Relaxed structures from a DFT study of an O vacancy near the interface of SiO2 on Si0.5Ge0.5(001) strained to Si

They can include metastable forms and reference structures, such as a clean host or a free molecule. Learned potentials proposed many of the starting structures, and made any amorphous part.

A reaction's end (Ge44H8O68Si89), relaxed in r2SCAN:
209
Lattice="10.8886 0 0 0 10.8886 0 0.5626 0.159 30.5215" pbc="T T T"
O 2.873 8.16 0.13
O 8.385 2.671 0.248
Si 4.392 4.153 0.612
Si 1.698 7.089 0.585
Si 3.948 9.32 0.619
Si 1.331 1.236 0.698
Si 9.146 9.112 0.737
Si 7.287 1.547 0.756
Si 9.455 3.789 0.825
Si 7.509 7.355 0.759
Si 2.802 5.396 1.867
Ge 5.627 8.228 1.944
Ge 5.716 2.802 2.034
Si 8.319 5.496 1.992
Ge 0.142 8.234 1.961
Si 2.82 10.874 2
Si 8.281 10.823 2.114
Ge 0.115 2.635 2.161
Ge 4.211 6.761 3.307
Ge 4.225 1.385 3.359
Si 1.538 4.08 3.395
Ge 9.718 6.79 3.429
Si 1.497 9.55 3.43
Si 7.022 4.156 3.465
Si 6.885 9.552 3.487
Ge 9.629 1.267 3.551
Si 2.88 8.169 4.747
Si 2.891 2.759 4.791
Ge 5.56 5.427 4.833
Si 8.309 8.186 4.8
Si 8.323 2.759 4.853
Ge 0.174 5.39 4.855
Ge 0.148 10.806 4.928
Ge 5.535 10.893 4.877
Ge 1.552 1.375 6.231
Si 4.198 4.076 6.241
Ge 1.573 6.808 6.222
Ge 6.976 6.816 6.231
Si 4.158 9.501 6.228
Ge 6.969 1.388 6.254
Si 9.665 4.058 6.264
Si 9.617 9.479 6.276
Si 8.3 5.397 7.631
Ge 0.15 8.16 7.649
Ge 5.576 8.2 7.648
Si 2.839 10.842 7.639
Ge 0.159 2.73 7.676
Ge 5.586 2.764 7.665
Si 2.872 5.41 7.651
Si 8.293 10.854 7.653
Ge 4.184 1.346 9.026
Ge 9.652 6.755 9.042
Ge 9.637 1.333 9.082
Si 1.551 4.067 9.066
Si 6.984 4.082 9.075
Ge 4.204 6.79 9.08
Si 1.509 9.516 9.062
Si 6.954 9.534 9.066
Si 8.302 8.153 10.414
Si 2.887 2.727 10.463
Si 8.301 2.736 10.488
Ge 5.604 5.399 10.498
Ge 11.035 5.368 10.464
Si 2.848 8.192 10.47
Ge 11.021 10.823 10.502
Ge 5.555 10.878 10.459
Ge 1.564 1.337 11.877
Ge 6.914 1.38 11.899
Si 4.222 4.044 11.895
Si 9.662 4.052 11.892
Ge 1.53 6.763 11.871
Ge 7.011 6.799 11.894
Si 9.592 9.459 11.851
Si 4.174 9.553 11.865
Ge 5.588 8.236 13.22
Si 8.208 10.778 13.211
Ge 11.06 2.71 13.274
Si 2.911 5.397 13.273
Si 8.347 5.392 13.31
Ge 10.944 8.087 13.255
Si 2.871 10.857 13.34
Ge 5.556 2.757 13.41
Ge 9.603 1.228 14.522
Ge 4.275 6.837 14.64
Si 1.475 9.408 14.579
Si 1.579 4.061 14.658
Si 6.896 9.519 14.726
Si 7.028 4.119 14.763
Ge 9.614 6.754 14.82
Ge 4.178 1.335 14.865
Si 10.939 10.687 15.859
Si 8.363 2.62 15.999
Si 2.818 8.135 16.008
Ge 11.13 5.359 16.127
Ge 5.837 5.703 16.125
Si 3.01 2.959 16.197
Si 8.206 8.196 16.159
Ge 5.6 10.831 16.278
O 1.088 0.839 16.587
Si 10.082 3.569 17.258
Si 4.265 4.539 17.303
Si 1.865 6.527 17.42
Si 9.457 9.704 17.373
Si 7.338 1.112 17.48
Si 3.981 9.506 17.483
Si 0.813 1.972 17.713
O 2.303 2.632 17.698
O 3.119 5.577 17.915
Ge 6.876 7.143 17.9
O 8.459 10.89 17.943
H 3.037 10.47 18.118
O 5.105 3.836 18.509
H 9.682 3.94 18.627
O 10.081 8.924 18.676
O 6.899 1.934 18.823
O 1.196 7.159 18.769
O 11.238 1.191 19.049
Si 5.255 8.469 19.149
Si 6.373 3.358 19.381
O 7.591 4.439 19.433
O 9.666 6.38 19.43
Si 10.703 7.64 19.454
Si 8.091 5.983 19.664
O 5.988 9.864 19.75
H 3.857 5.456 20.151
Si 10.944 1.271 20.63
H 4.373 5.215 20.624
O 5.825 3.164 20.874
O 9.355 1.234 20.994
O 11.068 8.146 20.95
O 0.684 2.659 21.136
O 4.655 0.828 21.247
Si 5.677 10.47 21.227
O 7.911 6.277 21.264
O 0.71 10.811 21.264
Si 4.65 7.771 21.44
O 3.251 2.976 21.55
Si 4.717 2.368 21.736
O 1.652 5.038 21.832
O 3.126 7.321 21.818
O 7.051 0.117 21.861
Si 10.928 9.467 21.88
Si 1.776 3.417 22.046
Si 8.618 0.303 22.108
O 4.981 9.256 22.059
O 9.338 9.74 22.083
O 5.605 6.725 22.239
Si 7.052 6.131 22.634
Si 2.43 6.156 22.711
O 6.963 4.584 23.123
O 5.234 2.525 23.264
O 0.741 9.225 23.306
O 3.561 5.333 23.541
O 8.802 0.979 23.558
O 1.447 2.956 23.555
O 1.461 6.785 23.834
O 7.667 6.986 23.87
Si 6.213 3.516 24.093
H 1.89 3.373 24.302
Si 0.681 8.065 24.425
O 10.052 7.634 24.688
O 7.246 2.596 24.928
Si 8.128 1.239 24.995
Si 3.935 5.164 25.098
O 5.327 4.357 25.158
Si 8.592 7.216 25.182
O 7.215 10.84 25.414
O 2.725 4.285 25.75
O 4.081 6.608 25.793
O 1.327 8.587 25.796
O 9.348 1.465 26.031
O 8.698 5.825 26.023
O 8.024 8.411 26.133
O 5.488 8.845 26.192
H 2.79 10.595 26.295
Si 6.927 9.58 26.402
O 0.791 2.72 26.646
Si 4.58 7.687 26.892
Si 2.14 9.433 26.91
Si 10.194 2.261 27.145
Si 2.071 3.609 27.072
O 9.391 3.634 27.495
Si 8.996 5.213 27.494
O 3.281 8.428 27.521
O 3.187 2.67 27.763
O 5.367 4.173 27.907
O 6.952 10.188 27.912
O 5.441 6.858 27.999
O 1.671 4.798 28.082
O 1.114 9.956 28.052
O 5.411 1.465 28.245
O 10.23 6.058 28.159
O 10.401 1.21 28.371
O 7.651 5.393 28.367
Si 4.617 2.852 28.49
Si 6.059 5.48 28.595
Si 6.189 0.242 28.986
Si 0.613 5.552 29.04
Si 11.045 10.773 29.069
O 9.923 9.764 29.681
O 1.425 6.742 29.775
O 5.128 10.217 29.81
H 7.763 7.293 29.851
O 7.272 0.926 29.965
O 4.436 3.159 30.074
O 10.92 4.489 30.1
H 2.466 2.283 30.208
O 5.757 5.413 30.195
O 0.976 0.322 30.388

A reaction's end (Ge44H8O68Si89), relaxed in r2SCAN:
209
Lattice="10.8886 0 0 0 10.8886 0 0.5626 0.159 30.5215" pbc="T T T"
O 2.871 8.13 0.145
O 8.384 2.638 0.243
Si 4.406 4.093 0.639
Si 1.709 7.046 0.595
Si 3.944 9.292 0.626
Si 1.317 1.212 0.696
Si 7.499 7.319 0.746
Si 9.15 9.062 0.738
Si 7.295 1.506 0.755
Si 9.457 3.739 0.853
Si 2.804 5.353 1.867
Ge 5.623 8.198 1.938
Si 8.312 5.468 1.981
Ge 0.144 8.196 1.958
Si 2.814 10.859 1.991
Ge 5.732 2.761 2.051
Si 8.286 10.786 2.106
Ge 0.096 2.578 2.189
Ge 4.197 6.74 3.298
Ge 4.209 1.371 3.353
Si 1.52 4.055 3.385
Ge 9.7 6.772 3.419
Si 1.483 9.539 3.415
Si 7.017 4.143 3.464
Si 6.872 9.534 3.472
Ge 9.601 1.231 3.568
Si 2.865 8.161 4.725
Si 2.878 2.752 4.781
Si 8.309 2.75 4.849
Ge 0.159 5.378 4.836
Ge 5.548 5.418 4.821
Si 8.295 8.179 4.784
Ge 0.138 10.786 4.926
Ge 5.523 10.883 4.855
Ge 1.53 1.378 6.212
Ge 6.939 1.391 6.234
Si 4.176 4.08 6.226
Si 9.646 4.062 6.245
Ge 1.547 6.812 6.194
Ge 6.953 6.821 6.21
Si 4.136 9.507 6.196
Si 9.592 9.476 6.265
Ge 0.141 2.745 7.65
Ge 5.563 2.772 7.644
Si 2.847 5.427 7.624
Si 8.281 5.408 7.602
Ge 5.552 8.219 7.611
Ge 11.017 8.163 7.628
Si 2.821 10.852 7.607
Si 8.268 10.869 7.627
Ge 4.149 1.366 8.996
Ge 9.604 1.363 9.045
Si 1.517 4.096 9.036
Si 6.957 4.107 9.039
Ge 4.168 6.831 9.036
Ge 9.619 6.772 9.017
Si 1.484 9.537 9.023
Si 6.916 9.56 9.031
Si 2.859 2.764 10.42
Ge 11.001 5.396 10.44
Ge 5.577 5.451 10.432
Si 2.815 8.224 10.438
Si 8.266 8.186 10.368
Ge 5.518 10.904 10.428
Ge 11 10.86 10.444
Si 8.277 2.773 10.453
Ge 1.522 1.385 11.821
Ge 6.872 1.43 11.846
Si 4.184 4.124 11.817
Ge 1.485 6.808 11.839
Ge 6.968 6.843 11.844
Si 9.561 9.509 11.775
Si 4.128 9.593 11.838
Si 9.624 4.091 11.872
Si 8.191 10.832 13.128
Ge 11.033 2.749 13.241
Si 2.869 5.441 13.227
Ge 10.887 8.149 13.196
Ge 5.543 8.266 13.179
Ge 5.53 2.867 13.31
Si 8.3 5.454 13.27
Si 2.818 10.922 13.291
Ge 9.555 1.279 14.471
Si 1.392 9.484 14.519
Si 1.546 4.109 14.626
Ge 4.217 6.877 14.605
Si 6.891 9.571 14.621
Ge 4.128 1.492 14.731
Si 6.977 4.19 14.723
Ge 9.561 6.827 14.771
Si 10.862 10.749 15.839
Si 8.361 2.72 15.936
Si 2.754 8.228 15.917
Ge 5.633 0.139 16.019
Ge 11.093 5.437 16.052
Ge 5.756 5.732 16.113
Si 8.152 8.264 16.122
Si 2.976 3.034 16.194
O 0.985 0.939 16.543
Si 3.951 9.815 17.11
Si 10.05 3.673 17.236
Si 7.281 1.239 17.371
Si 4.17 4.634 17.357
Si 1.779 6.64 17.363
Si 9.36 9.79 17.363
Si 0.757 2.041 17.707
O 2.261 2.667 17.681
Ge 6.765 7.232 17.829
H 3.026 10.76 17.791
O 8.343 0.094 17.898
O 3.008 5.682 17.889
H 9.581 4.086 18.571
O 6.73 2.069 18.664
O 4.93 4.033 18.673
O 1.006 7.221 18.672
Si 5.038 8.66 18.712
O 9.933 9.021 18.7
O 11.213 1.231 19.039
Si 6.254 3.438 19.383
O 7.468 4.525 19.424
Si 10.561 7.711 19.433
H 3.997 7.839 19.374
O 9.476 6.492 19.489
Si 7.903 6.08 19.708
O 5.687 9.768 19.753
Si 10.948 1.267 20.63
H 5.359 7.132 20.704
O 5.833 3.077 20.886
O 11.034 8.163 20.914
O 9.358 1.231 20.988
O 0.713 2.637 21.156
Si 5.603 10.371 21.248
O 7.661 6.3 21.317
O 0.705 10.799 21.258
O 4.619 0.754 21.4
O 3.286 2.964 21.61
O 7.06 10.908 21.658
Si 4.74 2.321 21.8
O 1.659 5.003 21.912
Si 10.918 9.455 21.879
Si 4.854 7.575 21.997
Si 8.581 0.282 22.058
Si 1.797 3.375 22.092
O 3.273 7.214 22.097
O 9.339 9.742 22.112
O 5.067 9.171 22.203
Si 2.432 6.062 22.863
Si 7.213 6.088 22.867
O 5.747 6.761 23.081
O 5.304 2.523 23.307
O 7.145 4.514 23.267
O 0.733 9.154 23.287
O 8.653 0.979 23.506
O 1.453 2.879 23.588
O 3.519 5.166 23.66
O 1.448 6.734 23.945
O 8.209 6.897 23.85
Si 6.287 3.472 24.181
H 1.937 3.24 24.339
Si 0.829 8.116 24.513
Si 8.119 1.158 25.011
O 7.23 2.508 25.067
O 5.407 4.344 25.221
Si 3.971 5.065 25.198
O 10.293 7.77 25.154
Si 8.813 7.186 25.321
O 7.252 10.729 25.427
O 1.725 8.793 25.655
O 2.807 4.13 25.843
O 4.045 6.518 25.884
O 9.399 1.373 25.978
O 8.817 5.754 26.089
O 8.015 8.299 26.192
O 5.494 8.76 26.201
Si 6.936 9.485 26.427
O 0.819 2.612 26.662
H 3.042 10.694 26.651
Si 4.605 7.609 26.94
Si 2.312 9.472 26.998
Si 10.213 2.157 27.128
Si 2.085 3.494 27.138
O 9.422 3.526 27.51
Si 9.03 5.102 27.552
O 3.347 8.368 27.626
O 3.163 2.548 27.874
O 5.314 4.115 27.938
O 6.953 10.114 27.929
O 5.504 6.79 28.02
O 1.119 9.859 28.032
O 1.667 4.711 28.104
O 5.441 1.413 28.242
O 10.39 1.102 28.349
O 10.224 5.961 28.262
O 7.655 5.25 28.379
Si 4.618 2.771 28.536
Si 6.07 5.393 28.615
Si 6.2 0.186 28.992
Si 0.641 5.47 29.09
Si 11.067 10.691 29.055
O 9.949 9.693 29.682
O 1.456 6.679 29.784
H 7.751 7.257 29.837
O 5.121 10.184 29.814
O 7.283 0.871 29.971
O 4.474 3.065 30.125
H 2.426 2.315 30.245
O 10.989 4.408 30.168
O 5.77 5.344 30.215
O 1.016 0.28 30.348

A reaction's end (Ge44H8O68Si89), relaxed in r2SCAN:
209
Lattice="10.8886 0 0 0 10.8886 0 0.5626 0.159 30.5215" pbc="T T T"
O 2.871 8.131 0.145
O 8.384 2.638 0.243
Si 4.406 4.093 0.639
Si 1.709 7.047 0.595
Si 3.945 9.293 0.626
Si 1.317 1.212 0.696
Si 7.499 7.319 0.746
Si 9.15 9.062 0.738
Si 7.295 1.507 0.755
Si 9.456 3.739 0.853
Si 2.804 5.353 1.867
Ge 5.623 8.198 1.938
Si 8.312 5.468 1.981
Ge 0.144 8.197 1.958
Si 2.814 10.86 1.991
Ge 5.732 2.761 2.051
Si 8.286 10.786 2.106
Ge 0.096 2.579 2.189
Ge 4.197 6.74 3.298
Ge 4.209 1.372 3.353
Si 1.52 4.055 3.385
Ge 9.7 6.773 3.419
Si 1.483 9.539 3.415
Si 7.017 4.143 3.464
Si 6.872 9.534 3.472
Ge 9.601 1.232 3.568
Si 2.864 8.161 4.725
Si 2.878 2.752 4.781
Si 8.309 2.751 4.849
Ge 0.159 5.378 4.836
Ge 5.548 5.419 4.821
Si 8.295 8.179 4.784
Ge 0.138 10.786 4.926
Ge 5.522 10.884 4.855
Ge 1.53 1.379 6.212
Ge 6.939 1.391 6.234
Si 4.176 4.081 6.226
Si 9.646 4.062 6.244
Ge 1.547 6.812 6.194
Ge 6.953 6.821 6.21
Si 4.135 9.507 6.196
Si 9.592 9.476 6.265
Ge 0.141 2.745 7.65
Ge 5.563 2.772 7.644
Si 2.847 5.427 7.624
Si 8.281 5.409 7.602
Ge 5.552 8.22 7.611
Ge 11.017 8.163 7.628
Si 2.821 10.852 7.607
Si 8.267 10.869 7.627
Ge 4.149 1.366 8.996
Ge 9.604 1.363 9.045
Si 1.517 4.096 9.036
Si 6.957 4.107 9.039
Ge 4.168 6.831 9.036
Ge 9.619 6.772 9.017
Si 1.484 9.537 9.023
Si 6.916 9.56 9.031
Si 2.859 2.764 10.42
Ge 11.001 5.396 10.44
Ge 5.577 5.451 10.432
Si 2.815 8.224 10.439
Si 8.265 8.186 10.368
Ge 5.518 10.904 10.428
Ge 10.999 10.86 10.444
Si 8.276 2.773 10.453
Ge 1.522 1.385 11.821
Ge 6.872 1.43 11.846
Si 4.184 4.124 11.817
Ge 1.484 6.808 11.839
Ge 6.968 6.843 11.844
Si 9.561 9.509 11.775
Si 4.128 9.593 11.838
Si 9.623 4.092 11.872
Si 8.191 10.832 13.128
Ge 11.033 2.749 13.241
Si 2.869 5.442 13.227
Ge 10.887 8.149 13.196
Ge 5.543 8.266 13.179
Ge 5.53 2.868 13.31
Si 8.299 5.454 13.27
Si 2.818 10.922 13.291
Ge 9.554 1.279 14.471
Si 1.392 9.485 14.519
Si 1.546 4.109 14.626
Ge 4.217 6.877 14.605
Si 6.891 9.571 14.621
Ge 4.127 1.492 14.731
Si 6.977 4.19 14.723
Ge 9.56 6.827 14.771
Si 10.861 10.749 15.839
Si 8.36 2.72 15.936
Si 2.754 8.228 15.917
Ge 5.632 0.139 16.019
Ge 11.093 5.437 16.052
Ge 5.756 5.732 16.114
Si 8.151 8.264 16.122
Si 2.976 3.034 16.194
O 0.985 0.939 16.543
Si 3.95 9.815 17.11
Si 10.05 3.672 17.236
Si 7.281 1.24 17.371
Si 4.17 4.634 17.357
Si 1.779 6.64 17.363
Si 9.36 9.79 17.363
Si 0.756 2.041 17.707
O 2.26 2.667 17.68
Ge 6.764 7.232 17.829
H 3.025 10.761 17.791
O 8.343 0.094 17.898
O 3.007 5.683 17.889
H 9.581 4.086 18.571
O 6.729 2.069 18.664
O 4.929 4.033 18.673
O 1.006 7.221 18.672
Si 5.038 8.66 18.712
O 9.933 9.021 18.7
O 11.213 1.231 19.04
Si 6.254 3.438 19.383
O 7.468 4.525 19.424
Si 10.561 7.711 19.433
H 3.997 7.84 19.375
O 9.476 6.492 19.489
Si 7.902 6.08 19.708
O 5.687 9.769 19.753
Si 10.947 1.267 20.63
H 5.36 7.132 20.704
O 5.833 3.077 20.886
O 11.033 8.163 20.914
O 9.358 1.231 20.988
O 0.713 2.637 21.157
Si 5.603 10.371 21.248
O 7.66 6.3 21.317
O 0.705 10.798 21.258
O 4.619 0.754 21.4
O 3.285 2.963 21.61
O 7.059 10.908 21.659
Si 4.74 2.321 21.8
O 1.658 5.003 21.912
Si 10.918 9.455 21.879
Si 4.854 7.575 21.996
Si 8.58 0.282 22.058
Si 1.797 3.375 22.092
O 3.274 7.213 22.096
O 9.339 9.741 22.112
O 5.067 9.171 22.202
Si 2.433 6.061 22.862
Si 7.213 6.088 22.867
O 5.747 6.761 23.081
O 5.304 2.523 23.307
O 7.144 4.514 23.267
O 0.733 9.154 23.287
O 8.654 0.979 23.506
O 1.453 2.879 23.589
O 3.519 5.166 23.66
O 1.448 6.734 23.945
O 8.209 6.897 23.85
Si 6.287 3.471 24.181
H 1.937 3.241 24.339
Si 0.83 8.115 24.512
Si 8.12 1.158 25.011
O 7.231 2.508 25.067
O 5.407 4.344 25.221
Si 3.971 5.065 25.198
O 10.293 7.768 25.154
Si 8.813 7.186 25.32
O 7.252 10.729 25.427
O 1.724 8.793 25.655
O 2.806 4.131 25.843
O 4.045 6.518 25.884
O 9.399 1.373 25.978
O 8.816 5.754 26.089
O 8.015 8.3 26.192
O 5.494 8.76 26.201
Si 6.937 9.485 26.427
O 0.82 2.612 26.662
H 3.042 10.694 26.651
Si 4.606 7.61 26.94
Si 2.312 9.472 26.998
Si 10.213 2.157 27.128
Si 2.085 3.494 27.138
O 9.422 3.526 27.51
Si 9.03 5.103 27.552
O 3.347 8.368 27.625
O 3.164 2.549 27.874
O 5.315 4.115 27.938
O 6.953 10.114 27.929
O 5.504 6.79 28.02
O 1.12 9.859 28.032
O 1.667 4.711 28.105
O 5.442 1.413 28.242
O 10.39 1.102 28.349
O 10.225 5.961 28.261
O 7.655 5.251 28.38
Si 4.618 2.771 28.536
Si 6.07 5.393 28.615
Si 6.2 0.186 28.993
Si 0.641 5.471 29.089
Si 11.067 10.691 29.055
O 9.949 9.693 29.682
O 1.456 6.68 29.784
H 7.75 7.258 29.837
O 5.122 10.184 29.815
O 7.284 0.871 29.971
O 4.474 3.066 30.124
H 2.426 2.315 30.244
O 10.988 4.408 30.168
O 5.77 5.345 30.215
O 1.016 0.28 30.349

A reaction's end (Ge44H8O68Si89), relaxed in r2SCAN:
209
Lattice="10.8886 0 0 0 10.8886 0 0.5626 0.159 30.5215" pbc="T T T"
O 2.873 8.16 0.131
O 8.385 2.67 0.248
Si 4.393 4.152 0.612
Si 1.697 7.089 0.585
Si 3.948 9.319 0.619
Si 1.331 1.237 0.698
Si 9.146 9.112 0.738
Si 7.287 1.546 0.757
Si 9.454 3.789 0.826
Si 7.51 7.355 0.76
Si 2.802 5.396 1.866
Ge 5.627 8.228 1.944
Ge 5.716 2.801 2.035
Si 8.318 5.496 1.993
Ge 0.142 8.233 1.962
Si 2.82 10.874 2
Si 8.281 10.823 2.115
Ge 0.114 2.636 2.161
Ge 4.211 6.761 3.307
Ge 4.224 1.385 3.359
Si 1.538 4.08 3.395
Ge 9.718 6.789 3.43
Si 1.497 9.55 3.43
Si 7.021 4.156 3.466
Si 6.885 9.551 3.487
Ge 9.629 1.266 3.552
Si 2.88 8.169 4.747
Si 2.891 2.759 4.791
Ge 5.56 5.427 4.833
Si 8.309 8.186 4.8
Si 8.323 2.759 4.853
Ge 0.174 5.389 4.855
Ge 0.148 10.806 4.928
Ge 5.535 10.892 4.877
Ge 1.552 1.374 6.231
Si 4.198 4.076 6.241
Ge 1.573 6.808 6.222
Ge 6.976 6.815 6.231
Si 4.158 9.501 6.228
Ge 6.969 1.387 6.254
Si 9.665 4.058 6.264
Si 9.617 9.479 6.276
Si 8.301 5.396 7.631
Ge 0.151 8.16 7.649
Ge 5.577 8.2 7.648
Si 2.839 10.842 7.639
Ge 0.16 2.73 7.676
Ge 5.586 2.764 7.665
Si 2.873 5.41 7.652
Si 8.293 10.854 7.654
Ge 4.184 1.345 9.026
Ge 9.652 6.755 9.043
Ge 9.637 1.333 9.082
Si 1.551 4.067 9.066
Si 6.984 4.082 9.075
Ge 4.204 6.79 9.08
Si 1.509 9.515 9.062
Si 6.954 9.534 9.066
Si 8.303 8.153 10.414
Si 2.888 2.727 10.463
Si 8.302 2.737 10.488
Ge 5.604 5.399 10.498
Ge 11.035 5.368 10.464
Si 2.849 8.192 10.47
Ge 11.021 10.823 10.502
Ge 5.555 10.878 10.459
Ge 1.565 1.337 11.877
Ge 6.915 1.381 11.899
Si 4.222 4.044 11.895
Si 9.663 4.052 11.892
Ge 1.531 6.763 11.871
Ge 7.011 6.799 11.894
Si 9.592 9.459 11.851
Si 4.175 9.553 11.865
Ge 5.589 8.237 13.22
Si 8.209 10.778 13.211
Ge 11.061 2.71 13.274
Si 2.911 5.397 13.273
Si 8.347 5.392 13.31
Ge 10.945 8.088 13.255
Si 2.872 10.857 13.34
Ge 5.557 2.758 13.41
Ge 9.603 1.228 14.522
Ge 4.276 6.838 14.64
Si 1.475 9.409 14.579
Si 1.579 4.062 14.658
Si 6.897 9.519 14.726
Si 7.028 4.119 14.763
Ge 9.614 6.754 14.82
Ge 4.177 1.336 14.865
Si 10.94 10.688 15.859
Si 8.364 2.62 15.999
Si 2.819 8.136 16.008
Ge 11.13 5.359 16.127
Ge 5.838 5.704 16.126
Si 3.011 2.96 16.197
Si 8.206 8.197 16.159
Ge 5.6 10.831 16.278
O 1.088 0.84 16.588
Si 10.083 3.57 17.258
Si 4.265 4.54 17.303
Si 1.865 6.528 17.42
Si 9.458 9.704 17.373
Si 7.338 1.112 17.479
Si 3.98 9.508 17.483
Si 0.813 1.973 17.713
O 2.303 2.633 17.698
O 3.119 5.578 17.915
Ge 6.876 7.144 17.9
O 8.459 10.89 17.942
H 3.036 10.472 18.117
O 5.106 3.837 18.509
H 9.683 3.941 18.627
O 10.081 8.925 18.676
O 6.9 1.935 18.822
O 1.196 7.16 18.768
O 11.237 1.194 19.049
Si 5.255 8.471 19.149
Si 6.374 3.359 19.381
O 7.591 4.439 19.433
O 9.666 6.381 19.431
Si 10.703 7.641 19.454
Si 8.091 5.983 19.664
O 5.988 9.865 19.75
H 3.858 5.456 20.148
Si 10.942 1.271 20.631
H 4.372 5.216 20.623
O 5.826 3.163 20.873
O 9.353 1.232 20.994
O 11.069 8.146 20.95
O 0.68 2.659 21.139
O 4.655 0.829 21.246
Si 5.676 10.47 21.227
O 7.91 6.277 21.263
O 0.709 10.811 21.264
Si 4.648 7.77 21.439
O 3.249 2.976 21.542
Si 4.716 2.369 21.734
O 1.65 5.037 21.834
O 3.124 7.319 21.817
O 7.049 0.114 21.863
Si 10.927 9.467 21.88
Si 1.776 3.416 22.045
Si 8.617 0.301 22.108
O 4.978 9.256 22.058
O 9.337 9.739 22.082
O 5.604 6.725 22.237
Si 7.05 6.131 22.634
Si 2.429 6.156 22.712
O 6.96 4.584 23.122
O 5.228 2.527 23.263
O 0.742 9.225 23.306
O 3.56 5.333 23.542
O 8.801 0.977 23.558
O 1.454 2.952 23.555
O 1.462 6.786 23.835
O 7.663 6.986 23.871
Si 6.211 3.517 24.093
H 1.897 3.37 24.301
Si 0.679 8.065 24.425
O 10.05 7.633 24.684
O 7.243 2.595 24.925
Si 8.127 1.239 24.995
Si 3.935 5.165 25.099
O 5.327 4.357 25.159
Si 8.591 7.216 25.181
O 7.215 10.84 25.416
O 2.725 4.286 25.752
O 4.082 6.608 25.793
O 1.322 8.586 25.798
O 9.347 1.468 26.03
O 8.698 5.824 26.022
O 8.024 8.41 26.133
O 5.488 8.845 26.194
H 2.788 10.593 26.292
Si 6.928 9.58 26.403
O 0.792 2.719 26.648
Si 4.58 7.687 26.893
Si 2.139 9.432 26.91
Si 10.193 2.262 27.145
Si 2.072 3.609 27.074
O 9.39 3.635 27.495
Si 8.997 5.214 27.494
O 3.279 8.427 27.52
O 3.189 2.669 27.762
O 5.37 4.172 27.908
O 6.954 10.187 27.913
O 5.439 6.857 28
O 1.674 4.796 28.086
O 1.114 9.958 28.052
O 5.412 1.464 28.244
O 10.232 6.058 28.156
O 10.398 1.209 28.37
O 7.652 5.396 28.367
Si 4.619 2.851 28.49
Si 6.06 5.48 28.595
Si 6.189 0.241 28.987
Si 0.613 5.552 29.04
Si 11.044 10.774 29.069
O 9.924 9.764 29.681
O 1.424 6.742 29.775
O 5.127 10.217 29.81
H 7.763 7.293 29.852
O 7.271 0.925 29.966
O 4.437 3.159 30.074
O 10.917 4.491 30.1
H 2.467 2.284 30.208
O 5.759 5.413 30.196
O 0.975 0.324 30.387
